layered hexagonal (held flat) AlN with Ca on 4.17% of the cation sites and Ta on 2.08% of the cation sites, stress-free, one quasi-random Al45Ca2TaN48 cell / HSE06 on r²SCAN+rVV10 geometries (remark: this method missed its lab check) / computed bandgap energy (counting any defect levels): 3.3 eV
clean α-Al2O3(0001) surface, surface Al atom (bonded to 3 O, and to Cl of the adsorbate; 0.4 Å above the adsorbate-free surface's top heavy atom; one of 3 alike) beside the adsorbed product of the step MoCl5 → MoCl4* + Cl*, θ = 0.73 nm⁻² / r²SCAN+rVV10 (remark: the product may have lower forms) / shortest Al-O bond distance: 1.71 Å / largest bonded Al–O distance: 1.82 Å / bond length between surface Al and adsorbate Cl: 2.23 Å
single hydrogen atom at an oxygen vacancy site in amorphous In-Ga-Zn oxide, cation ratio In:Ga:Zn = 4:2:3, q = +1, d(H–Zn) = 1.70 Å, 1.71 Å, d_min(H···O) = 2.70 Å / r²SCAN (remark: a learned potential made the glass; this method's wavenumbers just missed their lab check) / largest harmonic wavenumber of the hydrogen vibrations: 1624 cm⁻¹ / Bader net charge on hydrogen: -0.46 e
the gas-phase reaction Pb(OEt)2 → Pb(OH)(OEt) + C2H4 / ωB97M-V//PBE0-D3(BJ) (remark: not checked against measurements) / ΔH_rxn at 298 K: 51.8 kJ/mol / Gibbs free energy of reaction at 298 K and 1 bar: 5 kJ/mol / Gibbs free energy of reaction at 500 K and 1 bar: -29 kJ/mol / Gibbs free energy of reaction at 700 K and 1 bar: -64 kJ/mol